We ran rev-vdW-DF2//r2SCAN+rVV10 on the reaction Ru(cymene)(chd·H)* + H2 → Ru(chd·H)(H2)* + cymene (with the co-reactant's H-H bond parted) on amorphous HfO2 at an OH density of 6.7 per nm² on which Ru(cymene)(chd) has bound as O-Ru(cymene)(chd·H)* by taking H from a surface O-H* (1.19 nm² cell) (remark: not checked against measurements; a structure isn't fully relaxed; one patch of a glass that a learned potential made) and found that its reaction energy with the products still adsorbed, referenced to the separated reactants is 0.18 eV, its ΔE_rxn (separated reactants → separated products) is 0.84 eV, its overall energy change from isolated reactants to isolated products (with annealing of the surface) is 0.39 eV and its E_des of the gaseous product is 0.67 eV.
When the reaction Mo(PhEt)(PhEt·H)* + H2 → Mo(PhEt·H)(H2)* + PhEt (with the co-reactant's H-H bond parted) on methylated amorphous SiO2 (a model of SiOCH), with 2.8 Si-CH3 and 1.4 OH per nm², carrying the product of O-H* + Mo(PhEt)2 → O-Mo(PhEt)(PhEt·H)* (1.45 nm² cell) is calculated with r2SCAN+rVV10 (remark: not checked against measurements; one patch of a glass that a learned potential made; the precursor's own reaction is doubtful; the slab may have a lower form), the reaction energy with the products still adsorbed, referenced to the separated reactants is 0.03 eV, the ΔE_rxn (separated reactants → separated products) is 0.56 eV and the E_des of the gaseous product is 0.53 eV.
When the reaction N-H* + Hf(OtBu)4 → N-Hf(OtBu)3* + tBuOH (Hf(OtBu)4 = tetrakis(tert-butoxo)hafnium) on NH-functionalized TiN(111) with all sites of the next N plane taken by NH (1.47 nm² cell) is calculated with rev-vdW-DF2//r2SCAN+rVV10 (remark: not checked against measurements), the ΔE_rxn (separated reactants → separated products) is -0.37 eV.
When the reaction HfCl4 → HfCl3* + Cl* at a full inhibitor layer of (dimethylamino)trimethylsilane (bound by SiMe3(NMe2) → SiC5H14N* + ½ H2; 1.9 per nm²) on bare Cu(110) (1.08 nm² cell) is calculated with rev-vdW-DF2//r2SCAN+rVV10 (remark: not checked against measurements; a product has no bond to the surface, and might desorb; the inhibitors move aside, over an unknown barrier), the reaction energy with the products still adsorbed, referenced to the separated reactants is -0.73 eV.